DFT results

| Formula | Symmetry | Case | Functional | Result | experimental value |
|---|---|---|---|---|---|
| GaAsSSe3 | P1 | - | HSE06 hybrid DFT | calculated minimum vertical band gap 2.292 eV | - |
| KAgZrF6 | P312 | at 20 GPa | SCAN+rVV10 | calculated minimum vertical band gap 2.117 eV | - |
| In1 Na2 P1 S4 | I-42m, tetragonal | - | SG4 | calculated minimum vertical band gap 2.244 eV | - |
| In5As2Sb3 | I-4m2 | - | HSE06 hybrid DFT | calculated minimum vertical band gap 0.184 eV | InAs0.4Sb0.6 (alloy, F-43m): optical gap 0.1 eV (298 K, approximate composition of gap minimum; may be raised by Moss-Burstein shift, optical absorption) |
| ordered AlP0.75As0.25 | P-4m2, tetragonal | -1.6% uniaxial strain along [100] | HSE06 hybrid DFT | calculated minimum vertical band gap 2.119 eV | - |
| Al2 Hf1 Mg1 O6 | R3, rhombohedral | - | mBEEF | calculated minimum vertical band gap 6.126 eV | - |
| GeSi5 | Imm2 | -2.25% uniaxial strain along [010], other dimensions held | SOGGA11-X | calculated minimum vertical band gap 3.352 eV | - |
| Rb2PbCd2Se4 | C2/m | +1% uniaxial strain along [010] | HSE06 hybrid DFT | calculated minimum vertical band gap 2.599 eV | - |
| Rb1 Sb1 Sn1 | P3m1, trigonal | - | MS2 | calculated minimum vertical band gap 0.360 eV | - |
| Mg3BN3 | P4/mmm | at 15 GPa | GLLB-SC | calculated minimum vertical band gap 1.811 eV | - |
| tellurium | P3121, trigonal | at 2 GPa | r2SCAN meta-GGA | calculated minimum vertical band gap 0.192 eV | Te (P3121) at ambient pressure: band gap 0.33 eV (298 K) |
| chalcopyrite cadmium silicon phosphide | - | +1.2% uniaxial strain along [110] | r2SCAN meta-GGA | calculated minimum vertical band gap 1.535 eV | unstrained CdSiP2 (chalcopyrite, I-42d): smallest direct gap 2.71 eV (90 K, thermoreflectance) |
| As1 Ba1 Bi1 O6 | P312, trigonal | - | DFT-LDA | calculated minimum vertical band gap 1.917 eV | - |
| C40 CrSi2 | P6222 | at 10 GPa | LC-ωPBE | calculated minimum vertical band gap 6.201 eV | CrSi2 (P6222) at ambient pressure: smallest direct gap 0.67 eV (optical absorption) |
| elpasolite K2LiAlH6 | - | +0.8% biaxial strain in the (001) plane | WC | calculated minimum vertical band gap 2.866 eV | - |
| Cd3 Mg2 Se2 Te3 | Imm2, orthorhombic | at 2 GPa | HSE06 hybrid DFT | calculated minimum vertical band gap 2.039 eV | - |
| MgPb2S3 | P3m1 | - | AM05 | calculated minimum vertical band gap 1.537 eV | - |
| Mg1 Se2 Te1 Zn2 | P3m1, trigonal | - | DFT (PBEsol) | calculated minimum vertical band gap 0.360 eV | - |
| SrAg2Se2 | I4/mmm | - | HSE06 hybrid DFT | calculated minimum vertical band gap 1.335 eV; median of the energy distribution of optical transitions 5.220 eV | - |
| cooperite (platinum monosulfide) | - | - | B1WC | calculated minimum vertical band gap 1.610 eV | optical gap 0.8 eV (tetragonal, B17, polycrystal) |
| ordered Si0.125Ge0.875 | P-4m2, tetragonal | - | HSE12 | calculated minimum vertical band gap 1.318 eV | - |
| B2 N1 P1 | R3m, rhombohedral | +4.5% biaxial strain in the (10-10) plane | PBE0 | calculated minimum vertical band gap 2.200 eV | - |
| wurtzite GaAs | P63mc | +3% biaxial strain in the (11-20) plane | TPSSh | calculated minimum vertical band gap 0.555 eV; total energy per atom referenced to zero strain 18.11 meV per atom; mean in-plane stress σ∥ (positive = tensile) 4.200 GPa | unstrained GaAs (zincblende, F-43m): band gap 1.43 eV |
| Pb2 S2 Se1 Sn2 Te1 | Pm, monoclinic | -1.2% uniaxial strain along [100] | DD-RSH-CAM | calculated minimum vertical band gap 1.147 eV | - |
| Cs1 S2 Sc1 | P63/mmc, hexagonal | - | HSE06 hybrid DFT | calculated minimum vertical band gap 3.601 eV | - |
| Ga1 In2 N6 Sc3 | P3m1, trigonal | +1.12% shear strain between [1-100] and [0001] | evGW@r2SCAN | calculated minimum vertical band gap 2.336 eV | - |
| SnGeSi6 | Cm | - | r2SCAN meta-GGA | calculated minimum vertical band gap 0.771 eV | - |
| CsNa2BiBr6 | R3 | +1.2% biaxial strain in the (0001) plane | HSE06 hybrid DFT | calculated minimum vertical band gap 4.532 eV | - |
| Bi3 In1 Se3 Te3 | R3m, rhombohedral | - | sX-LDA | calculated minimum vertical band gap 0.834 eV | - |
| half-Heusler HfRhAs | F-43m, cubic | - | DFT (PBEsol) | calculated minimum vertical band gap 0.418 eV | - |
| ordered GaP0.5As0.5 | P3m1, trigonal | +0.5% biaxial strain in the (0001) plane | r2SCANh | calculated minimum vertical band gap 1.705 eV | GaP0.5As0.5 (alloy, F-43m): smallest direct gap 2.04 eV (polycrystal, 1e+17 carriers per cm³, 300 K, electroreflectance) |
| MgHg3Te4 | P-4m2 | - | HSEsol | calculated minimum vertical band gap 0.539 eV | - |